Simulation summary

With HSE06 (partly with r2SCAN force constants) + T-matrix and Boltzmann transport, we obtain for interstitial Na in wurtzite ZnO [P6<sub>3</sub>mc] (charge state +1, free-carrier scattering neglected, directionally averaged) (remark: the same calculation in r2SCAN missed its lab check on dopants that give free carriers; the defect's scattering is probably a little low) a κ<sub>L</sub> at 300 K with 1 × 10¹⁷ defects/cm³ of 54.1 W m-1 K-1, a phonon thermal conductivity at 300 K and a defect density of 1 × 10¹⁸ cm⁻³ of 53.9 W m-1 K-1, a lattice thermal conductivity at 300 K for a defect concentration of 1 × 10¹⁹ cm⁻³ of 51.6 W m-1 K-1, a phonon thermal conductivity at 300 K and a defect density of 1 × 10²⁰ cm⁻³ of 39.2 W m-1 K-1 and a lattice thermal conductivity κ<sub>L</sub> (300 K, 1e21 defects/cm³) of 18.0 W m-1 K-1.
With r2SCAN+rVV10, we obtain for a 3-atom Sb cluster on TiN(111), with a full layer of F in the places of the next N (lowest form found, unreacted with the surface) (remark: this method missed its lab check; an idealized termination) a cohesive energy per atom of the adsorbed cluster, including its bonding to the surface, vs. free atoms (positive = bound) of 1.87 eV.